ZnInGaO4 in R3m, rhombohedral, cobalt replacing gallium (CoGa) | DD-RSH-CAM (remark: this charge state isn't settled) | Co–O nearest-neighbour bond length for charge -1: 2.03 angstrom | Co dopant offset from the lattice site at q = -1: 0.08 angstrom
tetragonal ZrO2, cobalt interstitial defect (Co(i)) | HSE06 hybrid DFT | Co–O nearest-neighbour bond length for charge 0: 2.03 angstrom | Co–O nearest-neighbour bond length for charge -1: 2.05 angstrom
alpha-Ga2O3 in R-3c, rhombohedral, cobalt interstitial defect (Co(i)) | r2SCAN meta-GGA (remark: this charge state isn't settled) | Co–O nearest-neighbour bond length for charge +2: 2.03 angstrom
HfZrO4 in Cmmm, orthorhombic, cobalt replacing zirconium (CoZr) | HSE06 hybrid DFT | Co–O nearest-neighbour bond length for charge +3: 1.77 angstrom | Co dopant offset from the lattice site at q = +3: 0.28 angstrom | Co–O nearest-neighbour bond length for charge 0: 1.93 angstrom | Co dopant offset from the lattice site at q = 0: 0.00 angstrom | Co–O nearest-neighbour bond length for charge -1: 1.98 angstrom | Co dopant offset from the lattice site at q = -1: 0.00 angstrom